Calculated properties

Formula	System	Method	Remark	Result
monoclinic hafnium dioxide	molybdenum at an interstitial site, charge +1, spin 1/2, about C1 symmetry, nucleus: O with 4 Hf at 2.15 to 2.40 Å and 1 Mo at 2.20 Å, 2.2 Å from the atom with the most spin	r2SCAN on HSE06 geometries	in a test radical the isotropic part was over 25% off the all-electron value	¹⁷O isotropic hyperfine coupling constant -2.85 MHz; oxygen-17 anisotropic hyperfine constant b, defined by A∥ = a + 2b -2.40 MHz
hexagonal close-packed elemental lead	-	RPBE	not checked against measurements; the lattice has imaginary phonons at 295 K in one or more functionals	(ħω_p,a)² 63.2 eV²; squared Drude plasma frequency (ħω_p)² along c 69.4 eV²
α-AlF3, (11-20) surface	reaction Al* + 3 F* + 2 Hhfac(g) → Al vacancy + AlF(hfac)2(g) + 2 HF(g) at a top Al atom (originally bonded to 5 F), surface area of 1.39 nm² per cell	rev-vdW-DF2//r2SCAN+rVV10	r2SCAN+rVV10 missed its lab check on which materials etch	overall ΔE per removed atom 2.69 eV
gaseous AlMe2(NMe3)	name: dimethyl(trimethylamine)aluminium	binary-encounter-Bethe (BEB) theory on Hartree-Fock orbitals with an ωB97M-V threshold	not checked against measurements	total ionization cross section at an incident electron energy of 50 eV 19.4 Å²; total ionization cross section at an incident electron energy of 70 eV 20.2 Å²; total ionization cross section at an incident electron energy of 100 eV 19.3 Å²; total ionization cross section at an incident electron energy of 200 eV 15.0 Å²; total ionization cross section at an incident electron energy of 500 eV 8.61 Å²; total ionization cross section at an incident electron energy of 1000 eV 5.18 Å²